## Si: silicon with 1 F, 3 Si and 1 H added, in charge state +2, structure 49d520
PBEsol results
energy relative to the starting structure: -0.34 eV